Simulation summary

According to r²SCAN, tetragonal Ca-La-Cu-Al compound Ca$_5$LaCu$_{16}$Al$_7$ (I4mm, tetragonal) has a shear modulus of 43 GPa and a Young's modulus of 109 GPa.

At the r2SCAN+rVV10 level, tetragonal lead titanium tin oxide PbTiSnO$_6$ (P4$_2$nm, tetragonal) shows a shear modulus of 85 GPa and a Young's modulus of 224 GPa.

According to r2SCAN+U+rVV10, Cu10Al11SiO23(OH) (Pm) has a shear modulus of 62 GPa and a Young's modulus of 161 GPa.

According to r²SCAN, hexagonal Sc$_6$As$_5$Se (P-6m2, hexagonal) has a shear modulus of 61 GPa and a Young's modulus of 149 GPa.

As measured, ScAlO3 (perovskite, Pnma) has a shear modulus of 140 GPa (isotropic aggregate). According to r²SCAN, hexagonal ScAlO$_3$ (scandium aluminate) (P6$_3$cm, hexagonal) has a shear modulus of 112 GPa and a Young's modulus of 283 GPa.

At the r²SCAN level, A15 V3Ge (Pm-3n) shows a shear modulus of 67 GPa and a Young's modulus of 181 GPa.

According to r2SCAN+rVV10, monoclinic MnIn$_{15}$Te$_7$Se$_{16}$I (Cm, monoclinic) has a shear modulus of 11 GPa and a Young's modulus of 27 GPa.

At the r²SCAN level, orthorhombic La-Ni-Ga compound LaNiGa (Pnma, orthorhombic) shows a shear modulus of 27 GPa and a Young's modulus of 72 GPa.

According to r²SCAN, orthorhombic niobium vanadium nickel silicide NbV$_5$Ni$_4$Si$_2$ (Imma, orthorhombic) has a shear modulus of 83 GPa and a Young's modulus of 216 GPa.

At the r²SCAN level, Nb15CrC16 (Im-3m) shows a shear modulus of 204 GPa and a Young's modulus of 500 GPa.

At the r²SCAN level, rhombohedral lutetium scandium hafnium nitride Lu$_7$ScHf$_6$N$_{14}$ (R-3, rhombohedral) shows a shear modulus of 177 GPa and a Young's modulus of 423 GPa.

According to r²SCAN, triclinic Ca$_7$Y$_8$Mn$_8$GeNb$_8$O$_{48}$ (P1, triclinic) has a shear modulus of 64 GPa and a Young's modulus of 169 GPa.

According to r²SCAN, BaSc8As4Se6 (P21/m) has a shear modulus of 37 GPa and a Young's modulus of 93 GPa.

At the r²SCAN level, rhombohedral titanium nitride Ti$_3$N$_2$ (R-3c, rhombohedral) shows a shear modulus of 143 GPa and a Young's modulus of 359 GPa.

At the GGA-PBEsol level, monoclinic niobium oxide Nb$_6$O (C2/m, monoclinic) shows a shear modulus of 68 GPa and a Young's modulus of 183 GPa.

At the r²SCAN level, triclinic tungsten technetium arsenide W$_5$TcAs$_{12}$ (P-1, triclinic) shows a shear modulus of 85 GPa and a Young's modulus of 214 GPa.

At the r²SCAN level, MgCd4O5 (I4/m) shows a shear modulus of 60 GPa and a Young's modulus of 159 GPa.

At the r2SCAN+rVV10 level, cubic Cu$_3$SbS$_3$ (P2$_1$3, cubic) shows a shear modulus of 11 GPa and a Young's modulus of 30 GPa.

According to r²SCAN, rhombohedral La$_2$Po$_3$ (R-3m, rhombohedral) has a shear modulus of 8 GPa and a Young's modulus of 21 GPa.

According to r²SCAN, rhombohedral iridium germanide Ir$_5$Ge$_3$ (R-3m, rhombohedral) has a shear modulus of 76 GPa and a Young's modulus of 206 GPa.

At the r²SCAN level, monoclinic magnesium scandium hafnium nitride Mg$_2$Sc$_3$Hf$_3$N$_8$ (C2/m, monoclinic) shows a shear modulus of 165 GPa and a Young's modulus of 394 GPa.

At the r²SCAN level, orthorhombic Sr-Pt-Al compound Sr$_2$Pt$_2$Al (Fdd2, orthorhombic) shows a shear modulus of 32 GPa and a Young's modulus of 84 GPa.

At the r2SCAN+rVV10 level, monoclinic magnesium cadmium beryllium telluride Mg$_2$CdBe$_2$Te$_5$ (P2$_1$, monoclinic) shows a shear modulus of 20 GPa and a Young's modulus of 53 GPa.

At the r²SCAN level, triclinic calcium aluminum chromium oxide CaAlCrO$_4$ (P-1, triclinic) shows a shear modulus of 89 GPa and a Young's modulus of 225 GPa.